Calculated properties

formula  space group  system  theory  result
α-BeSO4  -  -2% uniaxial strain along [110]  HSE06+D3(BJ)  computed direct band gap 9.267 eV
Pb3HfZrNbO9  P3m1  -  MACE-MPA-0 (machine-learned potential)  V/N 14.8 Å³ per atom
Ce2O2S  P-3m1  -  SevenNet-0 (machine-learned potential)  V/N 18.3 Å³ per atom
Pt3Cd3Ga2  Pmm2  -  r2SCAN meta-GGA  DOS near EF (about ±0.2 eV) 0.314 states/eV per atom